Relaxed structures from a DFT study of Si at the coincidence interface of Rh(111) with Ti(0001)

They can include metastable forms and reference structures, such as a clean host or a free molecule. Learned potentials proposed many of the starting structures, and made any amorphous part.

A periodic cell (Rh95SiTi52), relaxed in r2SCAN with the first 29 atoms held:
148
Lattice="10.749 0 0 -5.3745 9.3089 0 -5.3745 3.103 22.1486" pbc="T T T"
Ti -4.969 7.659 18.939
Ti -3.785 2.795 19.011
Ti -0.864 3.446 18.991
Ti 2.001 4.011 18.991
Ti 4.849 4.749 19.002
Ti -2.893 5.594 19.023
Ti 0.08 6.21 18.991
Ti 2.954 6.893 19.023
Ti -1.983 8.308 19.002
Ti 0.976 9.065 19.011
Ti -7.024 9.92 19.002
Ti -4.219 10.489 19.023
Ti -1.349 11.116 19.011
Rh 0.406 4.556 21.026
Rh -6.277 6.887 21.047
Rh -3.647 6.912 21.047
Rh -4.983 9.177 21.047
Rh -2.258 4.454 21.055
Rh -4.87 4.568 21.092
Rh 3.139 4.638 21.051
Rh -1.033 6.882 21.051
Rh 1.65 6.914 21.055
Rh -7.695 9.118 21.092
Rh -2.342 9.29 21.092
Rh -6.264 11.456 21.051
Rh -3.549 11.609 21.055
Rh 0.303 9.237 21.178
Rh -8.971 11.435 21.178
Rh -0.864 11.614 21.178
Rh 1.782 0.63 1.218
Rh 4.462 0.638 1.197
Rh 7.132 0.678 1.194
Rh 9.822 0.696 1.225
Rh 0.424 2.982 1.193
Rh 3.099 2.955 1.189
Rh 5.767 2.97 1.193
Rh 8.451 2.994 1.193
Rh -0.94 5.297 1.192
Rh 1.75 5.32 1.192
Rh 4.408 5.294 1.222
Rh 7.093 5.298 1.22
Rh -2.246 7.609 1.22
Rh 0.432 7.647 1.187
Rh 3.108 7.675 1.22
Rh 5.786 7.637 1.258
Rh -0.927 2.209 3.396
Rh 1.758 2.188 3.397
Rh 4.443 2.177 3.383
Rh 7.132 2.198 3.391
Rh -2.275 4.519 3.395
Rh 0.413 4.518 3.394
Rh 3.087 4.509 3.386
Rh 5.778 4.512 3.391
Rh -3.612 6.838 3.402
Rh -0.919 6.835 3.392
Rh 1.758 6.846 3.388
Rh 4.438 6.848 3.4
Rh -4.955 9.184 3.404
Rh -2.258 9.164 3.391
Rh 0.419 9.171 3.379
Rh 3.106 9.192 3.395
Rh 4.448 3.707 5.545
Rh 0.435 1.412 5.588
Rh 3.116 1.409 5.587
Rh 5.796 1.393 5.579
Rh 8.488 1.398 5.586
Rh -0.923 3.727 5.588
Rh 1.764 3.743 5.589
Rh 7.134 3.711 5.58
Rh -2.274 6.046 5.584
Rh 5.789 6.048 5.558
Rh 0.409 6.064 5.587
Rh 3.093 6.064 5.562
Rh -3.59 8.397 5.55
Rh -0.928 8.384 5.583
Rh 1.738 8.397 5.551
Rh 4.45 8.392 5.564
Rh 4.436 5.25 7.717
Rh -4.93 7.604 7.714
Rh 3.077 7.625 7.733
Rh -2.249 2.927 7.788
Rh 5.793 2.917 7.773
Rh 0.433 2.955 7.793
Rh 3.102 2.969 7.784
Rh -3.607 5.222 7.754
Rh -0.931 5.256 7.789
Rh 1.73 5.282 7.775
Rh -2.287 7.561 7.772
Rh 0.396 7.593 7.783
Rh -6.257 9.945 7.767
Rh -3.582 9.937 7.775
Rh -0.919 9.911 7.783
Rh 1.794 9.921 7.791
Si 4.429 6.839 9.499
Rh 5.692 4.401 10.014
Rh 3.108 4.679 10.046
Rh -3.789 6.668 10.007
Rh -4.827 9.075 10.034
Rh -2.21 9.073 10.042
Rh -0.826 2.112 10.084
Rh 4.448 2.116 10.063
Rh 7.139 2.101 10.096
Rh 1.846 2.183 10.082
Rh -2.313 4.401 10.073
Rh 0.423 4.519 10.105
Rh -1.004 6.771 10.079
Rh 1.739 6.917 10.083
Rh 3.279 9.066 10.072
Rh 0.438 9.167 10.063
Ti 4.541 6.58 11.994
Ti -2.159 2.355 12.11
Ti 0.743 2.986 12.132
Ti 3.727 3.657 12.094
Ti -4.063 4.543 12.126
Ti -1.209 5.185 12.123
Ti -3.276 7.431 12.111
Ti -0.398 8.011 12.113
Ti -2.576 10.199 12.115
Ti 1.659 5.741 12.159
Ti 2.342 8.706 12.156
Ti -5.571 9.528 12.173
Ti 0.36 10.895 12.166
Ti 4.893 4.915 14.347
Ti -5.007 7.701 14.344
Ti -3.775 2.764 14.417
Ti -0.869 3.455 14.38
Ti 2.042 4.119 14.407
Ti -2.884 5.632 14.392
Ti -0.001 6.334 14.396
Ti 2.925 7.04 14.357
Ti -2.062 8.481 14.413
Ti 0.79 9.192 14.445
Ti -7.111 9.942 14.432
Ti -4.166 10.59 14.397
Ti -1.284 11.322 14.426
Ti 0.779 2.898 16.74
Ti 3.727 3.615 16.735
Ti -4.156 4.42 16.699
Ti -1.256 5.094 16.739
Ti 1.673 5.787 16.736
Ti -6.218 6.479 16.685
Ti -3.307 7.248 16.694
Ti -0.418 7.956 16.745
Ti 2.498 8.604 16.713
Ti -5.415 9.366 16.691
Ti -2.542 10.079 16.717
Ti -7.495 11.536 16.741
Ti 0.398 10.799 16.772

A periodic cell (Rh95SiTi52), relaxed in r2SCAN with the first 29 atoms held:
148
Lattice="10.749 0 0 -5.3745 9.3089 0 -5.3745 3.103 22.1486" pbc="T T T"
Ti -4.969 7.659 18.939
Ti -3.785 2.795 19.011
Ti -0.864 3.446 18.991
Ti 2.001 4.011 18.991
Ti 4.849 4.749 19.002
Ti -2.893 5.594 19.023
Ti 0.08 6.21 18.991
Ti 2.954 6.893 19.023
Ti -1.983 8.308 19.002
Ti 0.976 9.065 19.011
Ti -7.024 9.92 19.002
Ti -4.219 10.489 19.023
Ti -1.349 11.116 19.011
Rh 0.406 4.556 21.026
Rh -6.277 6.887 21.047
Rh -3.647 6.912 21.047
Rh -4.983 9.177 21.047
Rh -2.258 4.454 21.055
Rh -4.87 4.568 21.092
Rh 3.139 4.638 21.051
Rh -1.033 6.882 21.051
Rh 1.65 6.914 21.055
Rh -7.695 9.118 21.092
Rh -2.342 9.29 21.092
Rh -6.264 11.456 21.051
Rh -3.549 11.609 21.055
Rh 0.303 9.237 21.178
Rh -8.971 11.435 21.178
Rh -0.864 11.614 21.178
Rh 1.78 0.651 1.22
Rh 4.459 0.665 1.194
Rh 7.129 0.701 1.195
Rh 9.82 0.715 1.223
Rh 0.421 3.005 1.198
Rh 3.098 2.98 1.19
Rh 5.764 2.995 1.194
Rh 8.449 3.016 1.191
Rh -0.944 5.321 1.191
Rh 1.748 5.345 1.192
Rh 4.404 5.318 1.222
Rh 7.09 5.321 1.219
Rh -2.249 7.635 1.223
Rh 0.429 7.673 1.193
Rh 3.105 7.697 1.221
Rh 5.783 7.66 1.259
Rh -0.929 2.243 3.387
Rh 1.758 2.227 3.393
Rh 4.44 2.222 3.387
Rh 7.125 2.235 3.389
Rh 5.77 4.549 3.396
Rh -2.281 4.556 3.39
Rh 0.411 4.556 3.389
Rh 3.086 4.552 3.391
Rh -3.618 6.874 3.405
Rh -0.922 6.877 3.391
Rh 1.756 6.887 3.395
Rh 4.432 6.885 3.406
Rh -4.958 9.215 3.405
Rh -2.263 9.2 3.395
Rh 0.419 9.21 3.391
Rh 3.098 9.224 3.397
Rh 0.426 1.46 5.578
Rh 3.104 1.466 5.562
Rh 5.79 1.452 5.577
Rh 8.485 1.456 5.565
Rh -0.927 3.771 5.576
Rh 1.756 3.792 5.581
Rh 4.441 3.784 5.579
Rh 7.13 3.763 5.582
Rh -2.275 6.091 5.578
Rh 0.401 6.099 5.571
Rh 3.083 6.12 5.583
Rh 5.781 6.101 5.572
Rh -3.606 8.435 5.574
Rh -0.932 8.434 5.58
Rh 1.741 8.443 5.588
Rh 4.439 8.445 5.575
Rh -4.96 7.664 7.726
Rh -2.251 2.984 7.775
Rh 0.437 3.012 7.78
Rh 3.094 3.038 7.774
Rh 5.774 3.014 7.787
Rh -3.622 5.287 7.755
Rh -0.932 5.292 7.766
Rh 1.73 5.354 7.782
Rh 4.413 5.359 7.759
Rh -2.294 7.619 7.762
Rh 0.375 7.643 7.804
Rh 3.073 7.68 7.759
Rh -6.256 9.998 7.755
Rh -3.573 10.003 7.753
Rh -0.941 9.991 7.771
Rh 1.764 9.998 7.806
Si 0.478 9.226 9.738
Rh -3.68 6.798 9.94
Rh 4.422 6.986 9.947
Rh 5.684 4.54 10.043
Rh -4.797 9.182 9.98
Rh 3.182 9.299 10.047
Rh -0.818 2.191 10.061
Rh 1.881 2.224 10.065
Rh 4.496 2.179 10.067
Rh 7.096 2.192 10.057
Rh -2.324 4.446 10.097
Rh 0.42 4.549 10.089
Rh 3.065 4.684 10.078
Rh -1.024 6.742 10.06
Rh 1.665 7.047 10.099
Rh -2.068 9.092 10.07
Ti -2.135 2.217 12.1
Ti 0.723 2.896 12.118
Ti 3.687 3.524 12.091
Ti -4.05 4.35 12.128
Ti 1.656 5.661 12.142
Ti 4.579 6.317 12.119
Ti -3.237 7.294 12.113
Ti -0.369 7.912 12.078
Ti 2.435 8.505 12.109
Ti -5.546 9.341 12.124
Ti -2.621 10.114 12.112
Ti 0.381 10.758 12.118
Ti -1.197 5.097 12.156
Ti -3.753 2.652 14.417
Ti -0.869 3.367 14.383
Ti 2.055 4.041 14.379
Ti 4.927 4.742 14.416
Ti -2.924 5.533 14.388
Ti 0.009 6.262 14.386
Ti 2.907 6.942 14.377
Ti -4.974 7.658 14.363
Ti -2.028 8.386 14.398
Ti 0.828 9.094 14.409
Ti -7.08 9.835 14.412
Ti -4.177 10.502 14.378
Ti -1.266 11.216 14.413
Ti 0.79 2.863 16.736
Ti 3.716 3.565 16.741
Ti -4.133 4.365 16.71
Ti -1.259 5.063 16.737
Ti 1.675 5.737 16.736
Ti -6.206 6.439 16.69
Ti -3.297 7.204 16.69
Ti -0.406 7.925 16.738
Ti 2.503 8.575 16.706
Ti -5.417 9.336 16.694
Ti -2.543 10.027 16.708
Ti -7.488 11.481 16.739
Ti 0.4 10.761 16.76

A periodic cell (Rh95SiTi52), relaxed in r2SCAN with the first 29 atoms held:
148
Lattice="10.749 0 0 -5.3745 9.3089 0 -5.3745 3.103 22.1486" pbc="T T T"
Ti -4.969 7.659 18.939
Ti -3.785 2.795 19.011
Ti -0.864 3.446 18.991
Ti 2.001 4.011 18.991
Ti 4.849 4.749 19.002
Ti -2.893 5.594 19.023
Ti 0.08 6.21 18.991
Ti 2.954 6.893 19.023
Ti -1.983 8.308 19.002
Ti 0.976 9.065 19.011
Ti -7.024 9.92 19.002
Ti -4.219 10.489 19.023
Ti -1.349 11.116 19.011
Rh 0.406 4.556 21.026
Rh -6.277 6.887 21.047
Rh -3.647 6.912 21.047
Rh -4.983 9.177 21.047
Rh -2.258 4.454 21.055
Rh -4.87 4.568 21.092
Rh 3.139 4.638 21.051
Rh -1.033 6.882 21.051
Rh 1.65 6.914 21.055
Rh -7.695 9.118 21.092
Rh -2.342 9.29 21.092
Rh -6.264 11.456 21.051
Rh -3.549 11.609 21.055
Rh 0.303 9.237 21.178
Rh -8.971 11.435 21.178
Rh -0.864 11.614 21.178
Rh 1.774 0.657 1.22
Rh 4.454 0.669 1.192
Rh 7.124 0.703 1.194
Rh 9.815 0.719 1.224
Rh 0.416 3.009 1.191
Rh 3.091 2.986 1.191
Rh 5.759 3 1.192
Rh 8.445 3.021 1.196
Rh -0.946 5.325 1.189
Rh 1.742 5.349 1.192
Rh 4.399 5.324 1.223
Rh 7.084 5.326 1.218
Rh -2.253 7.64 1.224
Rh 0.424 7.676 1.191
Rh 3.099 7.701 1.221
Rh 5.777 7.664 1.26
Rh -0.94 2.249 3.393
Rh 1.748 2.236 3.39
Rh 4.429 2.231 3.382
Rh 7.121 2.24 3.383
Rh -2.287 4.558 3.381
Rh 0.402 4.565 3.392
Rh 3.075 4.559 3.392
Rh 5.762 4.559 3.395
Rh -3.626 6.885 3.404
Rh -0.929 6.882 3.39
Rh 1.747 6.893 3.397
Rh 4.424 6.892 3.409
Rh -4.967 9.224 3.406
Rh -2.272 9.209 3.394
Rh 0.411 9.214 3.386
Rh 3.092 9.229 3.399
Rh 5.789 1.47 5.548
Rh 0.4 1.475 5.563
Rh 3.102 1.476 5.565
Rh 8.466 1.458 5.589
Rh -0.942 3.784 5.585
Rh 1.746 3.801 5.583
Rh 4.432 3.798 5.576
Rh 7.124 3.772 5.572
Rh -2.284 6.088 5.556
Rh 0.388 6.118 5.589
Rh 3.075 6.13 5.584
Rh 5.775 6.114 5.574
Rh -3.62 8.446 5.571
Rh -0.946 8.442 5.573
Rh 1.729 8.452 5.59
Rh 4.431 8.454 5.582
Rh -3.628 5.286 7.734
Rh -4.971 7.674 7.737
Rh -3.607 10.047 7.733
Rh -0.931 10.005 7.747
Rh -2.263 2.988 7.792
Rh 0.413 3.03 7.775
Rh 5.765 3.015 7.765
Rh 3.088 3.064 7.775
Rh -0.951 5.32 7.785
Rh 1.722 5.364 7.787
Rh 4.41 5.384 7.764
Rh -2.308 7.629 7.771
Rh 0.377 7.657 7.79
Rh 3.055 7.699 7.767
Rh -6.266 9.996 7.78
Rh 1.739 10.003 7.792
Si -2.165 9.112 9.619
Rh -3.719 6.725 9.929
Rh 4.427 2.228 10.038
Rh 5.663 4.53 10.037
Rh 4.409 7.074 9.981
Rh 3.097 9.337 10.04
Rh -0.799 2.171 10.062
Rh 7.043 2.222 10.066
Rh 1.859 2.288 10.065
Rh -2.322 4.452 10.08
Rh 0.398 4.568 10.107
Rh 3.072 4.702 10.07
Rh -1.056 6.845 10.098
Rh 1.675 6.996 10.079
Rh -4.582 9.162 10.051
Rh 0.272 9.241 10.14
Ti -2.542 10.099 12.05
Ti -2.135 2.194 12.067
Ti 3.705 3.498 12.096
Ti -4.026 4.362 12.119
Ti -1.182 5.061 12.146
Ti 1.682 5.641 12.129
Ti 4.594 6.295 12.109
Ti -3.221 7.282 12.094
Ti 2.483 8.474 12.116
Ti -5.518 9.326 12.128
Ti 0.747 2.86 12.152
Ti -0.318 7.869 12.16
Ti 0.428 10.757 12.195
Ti -3.717 2.668 14.429
Ti -0.861 3.334 14.386
Ti 2.079 4.047 14.389
Ti 4.952 4.715 14.41
Ti -2.891 5.539 14.382
Ti 0.033 6.206 14.405
Ti 2.916 6.915 14.379
Ti -4.968 7.624 14.362
Ti -2.036 8.4 14.365
Ti 0.869 9.074 14.446
Ti -7.062 9.835 14.399
Ti -4.103 10.457 14.354
Ti -1.275 11.178 14.408
Ti 0.802 2.851 16.732
Ti 3.727 3.558 16.74
Ti -4.123 4.368 16.711
Ti -1.251 5.046 16.74
Ti 1.682 5.734 16.741
Ti -6.2 6.426 16.691
Ti -3.287 7.201 16.686
Ti -0.405 7.913 16.737
Ti 2.524 8.566 16.711
Ti -5.407 9.333 16.691
Ti -2.531 10.018 16.715
Ti -7.481 11.47 16.741
Ti 0.407 10.763 16.767

A periodic cell (Rh95SiTi52), relaxed in r2SCAN with the first 29 atoms held:
148
Lattice="10.749 0 0 -5.3745 9.3089 0 -5.3745 3.103 22.1486" pbc="T T T"
Ti -4.969 7.659 18.939
Ti -3.785 2.795 19.011
Ti -0.864 3.446 18.991
Ti 2.001 4.011 18.991
Ti 4.849 4.749 19.002
Ti -2.893 5.594 19.023
Ti 0.08 6.21 18.991
Ti 2.954 6.893 19.023
Ti -1.983 8.308 19.002
Ti 0.976 9.065 19.011
Ti -7.024 9.92 19.002
Ti -4.219 10.489 19.023
Ti -1.349 11.116 19.011
Rh 0.406 4.556 21.026
Rh -6.277 6.887 21.047
Rh -3.647 6.912 21.047
Rh -4.983 9.177 21.047
Rh -2.258 4.454 21.055
Rh -4.87 4.568 21.092
Rh 3.139 4.638 21.051
Rh -1.033 6.882 21.051
Rh 1.65 6.914 21.055
Rh -7.695 9.118 21.092
Rh -2.342 9.29 21.092
Rh -6.264 11.456 21.051
Rh -3.549 11.609 21.055
Rh 0.303 9.237 21.178
Rh -8.971 11.435 21.178
Rh -0.864 11.614 21.178
Rh 1.771 0.646 1.219
Rh 4.45 0.658 1.193
Rh 7.119 0.695 1.194
Rh 9.81 0.712 1.223
Rh 0.413 2.999 1.193
Rh 3.089 2.975 1.188
Rh 5.754 2.989 1.192
Rh 8.439 3.01 1.19
Rh -0.951 5.316 1.19
Rh 1.738 5.341 1.192
Rh 4.394 5.314 1.22
Rh 7.083 5.316 1.224
Rh -2.256 7.628 1.221
Rh 0.421 7.667 1.19
Rh 3.096 7.692 1.22
Rh 5.773 7.656 1.257
Rh -0.945 2.234 3.39
Rh 1.741 2.219 3.393
Rh 4.424 2.211 3.383
Rh 7.112 2.225 3.388
Rh -2.297 4.546 3.389
Rh 0.396 4.55 3.39
Rh 3.069 4.543 3.387
Rh 5.758 4.541 3.389
Rh -3.632 6.864 3.397
Rh -0.934 6.868 3.391
Rh 1.741 6.88 3.393
Rh 4.418 6.879 3.405
Rh -4.972 9.211 3.403
Rh -2.277 9.194 3.394
Rh 0.405 9.202 3.389
Rh 3.086 9.219 3.396
Rh 3.093 1.45 5.575
Rh 5.767 1.443 5.58
Rh 8.463 1.443 5.581
Rh 0.414 1.452 5.58
Rh -0.953 3.767 5.566
Rh 1.743 3.78 5.577
Rh 4.433 3.777 5.553
Rh 7.113 3.753 5.58
Rh -2.3 6.077 5.572
Rh 0.384 6.097 5.582
Rh 3.068 6.107 5.579
Rh 5.762 6.087 5.572
Rh -3.63 8.409 5.555
Rh -0.955 8.421 5.578
Rh 1.725 8.435 5.582
Rh 4.426 8.433 5.574
Rh -4.986 7.638 7.726
Rh -2.313 7.595 7.746
Rh -2.27 2.973 7.784
Rh 0.404 3.023 7.778
Rh 3.091 3.026 7.761
Rh 5.751 2.993 7.771
Rh -3.647 5.271 7.755
Rh -0.966 5.298 7.77
Rh 4.39 5.343 7.759
Rh 1.715 5.352 7.774
Rh 0.366 7.639 7.785
Rh 3.049 7.678 7.751
Rh -6.284 9.98 7.755
Rh -3.597 9.971 7.768
Rh -0.941 9.954 7.776
Rh 1.744 9.992 7.794
Si 1.824 2.205 9.675
Rh 5.617 4.498 10.023
Rh -3.734 6.753 9.969
Rh 4.363 6.959 9.957
Rh -4.871 9.149 9.974
Rh -2.254 9.097 10.004
Rh 3.133 9.338 10.034
Rh -0.71 2.176 10.1
Rh 4.308 2.18 10.105
Rh 7.014 2.219 10.095
Rh -2.319 4.426 10.072
Rh 0.381 4.586 10.066
Rh 2.998 4.577 10.106
Rh -1.039 6.797 10.086
Rh 1.678 6.962 10.068
Rh 0.382 9.241 10.075
Ti -2.118 2.242 12.069
Ti 0.787 2.942 12.086
Ti -4.006 4.415 12.084
Ti -1.16 5.11 12.139
Ti 1.712 5.702 12.132
Ti 4.645 6.364 12.126
Ti -3.203 7.341 12.107
Ti -0.335 7.948 12.107
Ti 2.478 8.518 12.108
Ti -2.534 10.137 12.095
Ti 3.813 3.56 12.163
Ti -5.513 9.395 12.156
Ti 0.444 10.768 12.197
Ti -3.714 2.712 14.422
Ti -0.825 3.362 14.367
Ti 2.078 4.067 14.378
Ti 4.984 4.772 14.422
Ti -2.884 5.561 14.372
Ti 0.043 6.269 14.388
Ti 2.95 6.961 14.381
Ti -4.935 7.674 14.374
Ti -2.01 8.413 14.408
Ti 0.873 9.091 14.436
Ti -7.084 9.867 14.411
Ti -4.129 10.54 14.358
Ti -1.243 11.212 14.434
Ti 0.804 2.871 16.736
Ti 3.724 3.575 16.741
Ti -4.117 4.379 16.712
Ti -1.244 5.064 16.733
Ti 1.687 5.748 16.737
Ti -6.196 6.446 16.697
Ti -3.281 7.205 16.695
Ti -0.396 7.931 16.742
Ti 2.523 8.579 16.714
Ti -5.403 9.354 16.686
Ti -2.54 10.033 16.712
Ti -7.476 11.494 16.739
Ti 0.417 10.772 16.767

A periodic cell (Rh95SiTi52), relaxed in r2SCAN with the first 29 atoms held:
148
Lattice="10.749 0 0 -5.3745 9.3089 0 -5.3745 3.103 22.1486" pbc="T T T"
Ti -4.969 7.659 18.939
Ti -3.785 2.795 19.011
Ti -0.864 3.446 18.991
Ti 2.001 4.011 18.991
Ti 4.849 4.749 19.002
Ti -2.893 5.594 19.023
Ti 0.08 6.21 18.991
Ti 2.954 6.893 19.023
Ti -1.983 8.308 19.002
Ti 0.976 9.065 19.011
Ti -7.024 9.92 19.002
Ti -4.219 10.489 19.023
Ti -1.349 11.116 19.011
Rh 0.406 4.556 21.026
Rh -6.277 6.887 21.047
Rh -3.647 6.912 21.047
Rh -4.983 9.177 21.047
Rh -2.258 4.454 21.055
Rh -4.87 4.568 21.092
Rh 3.139 4.638 21.051
Rh -1.033 6.882 21.051
Rh 1.65 6.914 21.055
Rh -7.695 9.118 21.092
Rh -2.342 9.29 21.092
Rh -6.264 11.456 21.051
Rh -3.549 11.609 21.055
Rh 0.303 9.237 21.178
Rh -8.971 11.435 21.178
Rh -0.864 11.614 21.178
Rh 1.786 0.653 1.22
Rh 4.464 0.665 1.194
Rh 7.134 0.701 1.192
Rh 9.826 0.717 1.227
Rh 0.429 3.004 1.19
Rh 3.102 2.98 1.191
Rh 5.769 2.995 1.194
Rh 8.454 3.016 1.19
Rh -0.937 5.32 1.193
Rh 1.752 5.344 1.192
Rh 4.408 5.318 1.223
Rh 7.094 5.321 1.221
Rh -2.244 7.636 1.223
Rh 0.434 7.672 1.19
Rh 3.109 7.695 1.22
Rh 5.788 7.66 1.258
Rh -0.918 2.24 3.385
Rh 1.768 2.228 3.396
Rh 4.447 2.222 3.391
Rh 7.134 2.235 3.387
Rh 3.092 4.549 3.394
Rh 5.777 4.549 3.396
Rh -2.272 4.555 3.389
Rh 0.42 4.559 3.394
Rh -3.611 6.875 3.402
Rh -0.914 6.875 3.391
Rh 1.763 6.885 3.394
Rh 4.438 6.883 3.407
Rh -4.949 9.218 3.403
Rh -2.254 9.204 3.394
Rh 0.425 9.209 3.386
Rh 3.109 9.226 3.39
Rh 0.438 1.462 5.582
Rh 3.125 1.46 5.587
Rh 5.8 1.451 5.577
Rh 8.496 1.45 5.572
Rh -0.919 3.763 5.563
Rh 1.766 3.792 5.588
Rh 4.45 3.785 5.58
Rh 7.141 3.763 5.577
Rh -2.267 6.091 5.569
Rh 0.41 6.111 5.585
Rh 3.092 6.12 5.583
Rh 5.791 6.105 5.572
Rh -3.607 8.44 5.556
Rh -0.92 8.432 5.575
Rh 1.767 8.447 5.564
Rh 4.454 8.443 5.577
Rh -3.63 5.287 7.737
Rh -2.292 7.637 7.74
Rh -4.937 7.659 7.734
Rh -2.232 2.981 7.769
Rh 0.443 3.016 7.785
Rh 3.109 3.033 7.792
Rh 5.787 3.002 7.783
Rh -0.939 5.3 7.78
Rh 1.749 5.347 7.782
Rh 4.422 5.365 7.758
Rh 0.408 7.664 7.787
Rh 3.086 7.685 7.765
Rh -6.239 9.991 7.766
Rh -3.566 10.009 7.753
Rh -0.913 9.984 7.784
Rh 1.795 10.002 7.762
Si -0.944 6.754 9.691
Rh -2.31 4.457 10.027
Rh 5.702 4.541 10.014
Rh -3.602 6.758 9.982
Rh 4.456 6.996 9.966
Rh -4.733 9.163 9.986
Rh 0.522 9.275 10.041
Rh 3.18 9.294 10.03
Rh -0.794 2.188 10.077
Rh 4.483 2.183 10.081
Rh 7.119 2.219 10.091
Rh 1.873 2.257 10.089
Rh 0.397 4.603 10.119
Rh 3.08 4.684 10.076
Rh 1.672 6.966 10.088
Rh -2.032 8.971 10.078
Ti -2.167 2.227 12.095
Ti 3.679 3.506 12.09
Ti -4.092 4.342 12.121
Ti -1.254 5.099 12.098
Ti 4.543 6.305 12.131
Ti -0.387 7.942 12.077
Ti 2.416 8.505 12.121
Ti -5.59 9.347 12.09
Ti -2.665 10.107 12.06
Ti 0.7 2.907 12.153
Ti 1.661 5.655 12.165
Ti -3.327 7.319 12.159
Ti 0.353 10.715 12.198
Ti -3.777 2.658 14.431
Ti -0.901 3.391 14.385
Ti 2.054 4.043 14.4
Ti 4.908 4.734 14.411
Ti -2.946 5.521 14.383
Ti -0.032 6.245 14.358
Ti 2.888 6.941 14.393
Ti -5.018 7.673 14.375
Ti -2.03 8.401 14.381
Ti 0.819 9.055 14.43
Ti -7.1 9.847 14.404
Ti -4.193 10.476 14.366
Ti -1.316 11.207 14.42
Ti 0.783 2.856 16.733
Ti 3.713 3.566 16.742
Ti -4.142 4.368 16.712
Ti -1.263 5.063 16.735
Ti 1.655 5.743 16.736
Ti -6.216 6.429 16.693
Ti -3.301 7.206 16.684
Ti -0.413 7.913 16.742
Ti 2.506 8.581 16.716
Ti -5.43 9.339 16.696
Ti -2.555 10.024 16.707
Ti -7.496 11.484 16.738
Ti 0.388 10.757 16.767

A periodic cell (Rh95SiTi52), relaxed in r2SCAN with the first 29 atoms held:
148
Lattice="10.749 0 0 -5.3745 9.3089 0 -5.3745 3.103 22.1486" pbc="T T T"
Ti -4.969 7.659 18.939
Ti -3.785 2.795 19.011
Ti -0.864 3.446 18.991
Ti 2.001 4.011 18.991
Ti 4.849 4.749 19.002
Ti -2.893 5.594 19.023
Ti 0.08 6.21 18.991
Ti 2.954 6.893 19.023
Ti -1.983 8.308 19.002
Ti 0.976 9.065 19.011
Ti -7.024 9.92 19.002
Ti -4.219 10.489 19.023
Ti -1.349 11.116 19.011
Rh 0.406 4.556 21.026
Rh -6.277 6.887 21.047
Rh -3.647 6.912 21.047
Rh -4.983 9.177 21.047
Rh -2.258 4.454 21.055
Rh -4.87 4.568 21.092
Rh 3.139 4.638 21.051
Rh -1.033 6.882 21.051
Rh 1.65 6.914 21.055
Rh -7.695 9.118 21.092
Rh -2.342 9.29 21.092
Rh -6.264 11.456 21.051
Rh -3.549 11.609 21.055
Rh 0.303 9.237 21.178
Rh -8.971 11.435 21.178
Rh -0.864 11.614 21.178
Rh 1.774 0.653 1.219
Rh 4.453 0.664 1.194
Rh 7.127 0.7 1.195
Rh 9.818 0.719 1.222
Rh 0.417 3.006 1.193
Rh 3.091 2.982 1.19
Rh 5.759 2.998 1.194
Rh 8.447 3.018 1.191
Rh -0.945 5.321 1.193
Rh 1.742 5.345 1.193
Rh 4.397 5.32 1.221
Rh 7.087 5.323 1.22
Rh -2.252 7.633 1.222
Rh 0.426 7.67 1.191
Rh 3.102 7.696 1.219
Rh 5.78 7.661 1.262
Rh -0.938 2.243 3.395
Rh 1.75 2.224 3.396
Rh 4.432 2.221 3.386
Rh 7.119 2.238 3.386
Rh 3.081 4.55 3.394
Rh 5.763 4.543 3.383
Rh -2.287 4.558 3.397
Rh 0.405 4.557 3.396
Rh -3.625 6.878 3.406
Rh -0.927 6.877 3.395
Rh 1.752 6.888 3.396
Rh 4.43 6.887 3.405
Rh -4.964 9.216 3.405
Rh -2.262 9.205 3.383
Rh 0.414 9.212 3.386
Rh 3.088 9.232 3.383
Rh 8.469 1.446 5.576
Rh 0.419 1.466 5.574
Rh 3.108 1.46 5.575
Rh 5.779 1.454 5.581
Rh -0.938 3.77 5.591
Rh 1.756 3.789 5.59
Rh 4.44 3.789 5.576
Rh 7.118 3.765 5.575
Rh -2.279 6.09 5.574
Rh 0.395 6.112 5.59
Rh 3.075 6.115 5.574
Rh 5.778 6.115 5.591
Rh -3.631 8.432 5.591
Rh -0.947 8.438 5.576
Rh 1.736 8.447 5.575
Rh 4.441 8.434 5.59
Si -4.971 7.662 7.627
Rh -3.622 5.287 7.744
Rh 4.424 5.381 7.744
Rh -2.315 7.624 7.743
Rh 3.052 7.681 7.745
Rh -6.267 9.975 7.745
Rh -3.589 10.012 7.745
Rh -2.258 2.989 7.786
Rh 0.428 3.013 7.784
Rh 3.095 3.035 7.786
Rh 5.766 3.011 7.777
Rh -0.942 5.31 7.784
Rh 1.732 5.348 7.784
Rh 0.379 7.647 7.785
Rh -0.938 9.973 7.777
Rh 1.759 9.996 7.778
Rh -3.716 6.837 9.875
Rh 4.436 6.988 9.881
Rh -4.881 9.162 9.881
Rh 5.691 4.556 10.038
Rh -2.235 9.136 10.038
Rh 3.133 9.291 10.038
Rh -0.838 2.196 10.068
Rh 1.841 2.231 10.082
Rh 4.456 2.206 10.064
Rh 7.09 2.225 10.064
Rh -2.329 4.479 10.084
Rh 0.405 4.558 10.089
Rh 3.072 4.663 10.067
Rh -1.019 6.814 10.067
Rh 1.701 6.964 10.083
Rh 0.415 9.241 10.063
Ti -2.14 2.218 12.097
Ti 0.734 2.902 12.133
Ti 3.701 3.518 12.096
Ti -4.053 4.35 12.13
Ti -1.19 5.095 12.135
Ti 1.67 5.664 12.133
Ti 4.568 6.317 12.079
Ti -3.206 7.277 12.077
Ti -0.347 7.926 12.098
Ti 2.457 8.512 12.13
Ti -5.527 9.372 12.079
Ti -2.567 10.105 12.13
Ti 0.407 10.759 12.171
Ti -4.969 7.658 14.318
Ti -3.738 2.663 14.429
Ti -0.866 3.371 14.386
Ti 2.066 4.044 14.384
Ti 4.932 4.752 14.403
Ti -2.913 5.542 14.376
Ti 0.019 6.247 14.385
Ti 2.92 6.933 14.376
Ti -2.03 8.373 14.403
Ti 0.838 9.087 14.43
Ti -7.061 9.843 14.403
Ti -4.167 10.494 14.375
Ti -1.259 11.22 14.428
Ti 0.793 2.861 16.736
Ti 3.72 3.573 16.739
Ti -4.131 4.367 16.709
Ti -1.257 5.065 16.737
Ti 1.676 5.738 16.736
Ti -6.197 6.444 16.687
Ti -3.306 7.203 16.688
Ti -0.403 7.919 16.741
Ti 2.509 8.578 16.709
Ti -5.409 9.328 16.687
Ti -2.541 10.031 16.708
Ti -7.481 11.482 16.741
Ti 0.402 10.762 16.77
